{"formula": "Na₂Pb₂O₃", "sg": "I2₁3, #199", "xc": "r2SCAN", "computed smallest direct gap [eV]": 1.69}
{"formula": "MnP-type RhGe", "xc": "r2SCAN", "density [g/cc]": 9.65, "decomposition energy (negative if stable) [meV per atom]": -58, "cohesive energy (E_coh) [eV/atom]": 5.22, "total DOS at the Fermi energy [per eV per atom]": 0.46, "experimental value": "density 9.8 g/cm³"}
{"formula": "neutral VV center in 3C-SiC with a back Sn atom under (−2, −0.5, −1.25)% strain", "xc": "r2SCAN energies of spin-polarised determinants", "singlet–triplet gap (ES − ET) [eV]": 0.16}
{"formula": "Ca3La8N9H2", "sg": "C2/m", "xc": "r2SCAN+rVV10", "heat of formation [eV/atom]": -1.38}
{"formula": "Tl₂ZrBr₆", "sg": "P4/mnc, #128", "xc": "r2SCAN", "electronic part of the relative permittivity at the r²SCAN level": 4.46}
{"formula": "LiBa₂Si₃", "sg": "P6/mmm, #191", "case": "(101̄0) slab", "xc": "PBE", "vacuum work function [eV]": 2.29}
{"formula": "Si: silicon with 2 Cu and 1 Si added, structure 7215b7", "xc": "Our DFT code (PBEsol)", "ΔE vs. initial structure [eV]": -0.15}
{"formula": "AlB₂N₃", "sg": "P6̄2m, #189", "case": "(0001) slab", "xc": "HSE06, with the vacuum from r2SCAN+rVV10", "ionisation energy calculated with HSE06 [eV]": 5.76, "electron affinity χ of the lowest-energy surface calculated with HSE06 [eV]": 1.76}
{"formula": "Cu2MnIn", "sg": "Fm-3m", "case": "(110) surface", "xc": "learned potential, on a structure that it relaxed and DFT didn't", "H adsorption energy from a machine-learned potential (structure relaxed with the same potential) [eV]": -0.33}
{"formula": "InAsO₄", "sg": "P2/c, #13", "xc": "the Wannier-Mott model (on r2SCAN's masses and permittivity)", "computed exciton binding energy included in the optical gap [eV]": 0.16}
{"formula": "SrAlH4I", "sg": "P4/n", "xc": "PBEsol, at the ground state's structure", "estimated depth of the Ce³⁺ 5d level below the conduction band edge [eV]": 1.79}
{"formula": "PrSmThAl₄", "sg": "Imm2, #44", "xc": "r2SCAN", "remark": "4f moments left out", "net magnetization [Bohr magnetons per atom]": 0.18}
{"formula": "CaB₂C₂", "sg": "I4/mcm, #140", "xc": "r2SCAN+rVV10", "density [g/cc]": 2.72, "cohesive energy (E_coh) [eV/atom]": 6.49}
{"formula": "ThS", "sg": "Fm3̄m, #225", "xc": "PET-OMat, on slabs that it relaxed and DFT didn't", "weighted surface energy of the Wulff shape (slabs relaxed by MLIP only) [J/m^2]": 0.77, "A_hkl/A_total of the dominant {hkl} form in the Wulff construction (MLIP-only slab relaxation) [%]": 93, "flatness of the Wulff construction from ML-relaxed slabs without DFT relaxation": 1, "Wulff shape elongation (slabs relaxed with an MLIP only)": 1, "sphericity Ψ of the Wulff construction from MLIP-relaxed slabs without DFT relaxation": 0.84}
{"formula": "ThCu2As2", "sg": "Pnma", "case": "no spin", "xc": "r2SCAN+rVV10", "average volume per atom [Å³/atom]": 18.6}
{"formula": "Au on Pd(100), at 330 K and 0.003 ML/s", "xc": "PBE", "diffusion barrier on the terrace [eV]": 0.594, "downward interlayer diffusion barrier [eV]": 0.502}
{"formula": "BaPt₃Al₄", "sg": "P4/mmm, #123", "case": "(102) slab", "xc": "r2SCAN", "vacuum work function [eV]": 3.47}
{"formula": "Al₂PAs grown cation layer first on SiGe₃ strained by −1.2%, with As–Zn pairs incorporated", "xc": "Our DFT code (PBE)", "remark": "positive if it keeps its carrier in the second material", "offset between the valence band maxima [eV]": 0.756, "ΔEc [eV]": 0.239}
{"formula": "SrYAsS", "sg": "R3m, #160", "xc": "r2SCAN", "average volume per atom [Å³/atom]": 26.3}
{"formula": "C-face 3C-SiC(111) with mixed H/N/SH termination (1/3 ML each)", "xc": "VASP (PBE)", "grafting reaction energy [eV per site]": -0.178, "ionization potential [eV]": 5.46, "electron affinity χs [eV]": 4.11}
{"formula": "CsCdCl3", "sg": "P63/mmc", "xc": "r2SCAN+rVV10", "density [g/cc]": 3.98, "decomposition energy (negative if stable) [meV per atom]": 7, "cohesive energy (E_coh) [eV/atom]": 3.07}
{"formula": "α-NaAsF₆", "xc": "DD-r2SCANH with spin-orbit coupling", "computed energy band gap [eV]": 13.05}
{"formula": "MoTe2, doped with 10^16.48 cm⁻³ Zr, grown at 800 °C with anion share 0.35", "xc": "VASP (PBEsol)", "log10 p (cm^-3)": 16.48, "acceptor ionization energy [eV]": 0.103, "log₁₀(solubility/cm⁻³)": 19.18, "supersaturation of the dopant [eV]": -0.618}
{"formula": "NaAlSi", "sg": "P6₃/mmc, #194", "xc": "PBE", "heat of formation [eV/atom]": 0.00}
{"formula": "threefold-coordinated oxygen vacancy in HfO₂ at Δμ(O) = −2 eV", "xc": "Our DFT code (r2SCAN, Freysoldt)", "thermal ionisation energy of the first trapped electron [eV]": 1.84, "first-electron relaxation energy [eV]": 1.11, "photoionization energy of the first trapped electron [eV]": 2.95, "effective Hubbard U of the defect [eV]": 0.561, "binding energy (BE) [eV]": 0.000}
{"formula": "Ce₂CoGe", "sg": "Amm2, #38", "xc": "r2SCAN", "largest atom-resolved magnetic moment [μB]": 0.87, "spontaneous magnetization [T]": 0.00, "absolute value of the spin polarization at EF [%]": 0.0, "ferromagnetic stabilization energy relative to the lowest competing magnetic order [meV per magnetic atom]": -9}
{"formula": "W4TcP5", "sg": "C2", "case": "(100) surface", "xc": "RPBE", "DFT-RPBE adsorption energy Ead of molecularly adsorbed N₂ [eV]": -0.52}
{"formula": "Th₃Rh", "sg": "Pnma, #62", "xc": "r2SCAN", "net magnetization [Bohr magnetons per atom]": 0.00}
{"formula": "YRhGe", "sg": "Pnma, #62", "xc": "r2SCAN", "density [g/cc]": 7.82, "cohesive energy (E_coh) [eV/atom]": 5.53, "total DOS at the Fermi energy [per eV per atom]": 0.40}
{"formula": "NV⁻ center in diamond under (−0.28, −0.28, +0.14)% strain", "xc": "ΔSCF r2SCAN", "zero-phonon transition energy [eV]": 1.896}
{"formula": "Ho₂MgSe₄", "sg": "Fd3̄m, #227", "xc": "HSE06", "remark": "4f levels left out", "computed energy band gap [eV]": 2.14}
{"formula": "layered perovskite Rb₂NiF₄", "xc": "a learned potential, on slabs that it relaxed and DFT didn't", "weighted surface energy ⟨γ⟩ from the Wulff construction (slabs optimised with an ML potential, not with DFT) [J/m^2]": 0.33, "area fraction of the dominant facet family in the Wulff shape (MLIP-relaxed slabs, no DFT relaxation) [%]": 56, "Wulff shape flatness (MLIP-relaxed slabs, no DFT relaxation)": 2.24, "equilibrium crystal shape (ECS) elongation from MLFF-relaxed slabs without DFT relaxation": 1, "ECS sphericity from MLFF-relaxed slabs without DFT relaxation": 0.78}